First-principles data

HSE06 predicts that Cl on N's site in wurtzite AlN (P63mc) (in its lowest form at each charge) (remark: not checked against measurements) has a transition level above valence band (+2/+1) of 4.69 eV, a pressure coefficient of the transition level's height above the valence band (+2/+1) of 13 meV/GPa and a pressure coefficient of the transition level's depth below the conduction band (+2/+1) of 30 meV/GPa.